Computed values

With HSE06@PBE, we obtain for ordered GaP₀.₆₂₅As₀.₃₇₅ in Pm (+0.5% biaxial strain in the (100) plane) a calculated bandgap energy of 1.65 eV.